First-principles data

S substituting for O near the interface of amorphous HfO₂ on single-layer MoS₂ (d = 1.4 Å from interface 2 into a-HfO₂, local coordination 3 × Hf) was studied in HSE06+D3(BJ) (remark: one site in one model; a metastable level; a nearby site is lower; a lower state of another sort isn't counted; includes a wider rearrangement of the stack; this method missed its lab check), where its vertical level for charge +3 → +2 above the VBM of monolayer MoS₂ equals 1.16 eV, its relaxation energy after the vertical transition from charge +3 to +2 equals 0.86 eV and its total mass-weighted displacement, +3/+2 equals 4.5 amu^½ Å.